Simulation summary

We ran B3LYP-D4/C-PCM with 12 explicit outer waters on the [Co(C3H4N2)2(H2O)4]²⁺ complex in water (octahedral, quartet, ligand bound by 2 ring N, protonated at ring N ×2; ligand, in any protonation state: imidazole) and found that its Co–N(ligand ring) bond length (mean) is 2.084 Å, its mean cobalt–oxygen distance for inner-sphere water ligands is 2.193 Å, its number of hydrogen bonds accepted from the solute by outer-shell water molecules is 9 and its number of H-bonds accepted from outer-shell waters is 3.

When the [Co(C3H4N2)(OH)(H2O)4]²⁺ complex in water (octahedral, singlet, ligand bound by 1 ring N, protonated at ring N; ligand, in any protonation state: pyrazole) is calculated with B3LYP-D4/C-PCM with 12 explicit outer waters, the Co–N(ligand ring) bond length (mean) is 1.919 Å, the mean Co–OH bond distance is 1.876 Å, the mean cobalt–oxygen distance for inner-sphere water ligands is 1.936 Å, the number of hydrogen bonds accepted from the solute by outer-shell water molecules is 8 and the number of H-bonds accepted from outer-shell waters is 1.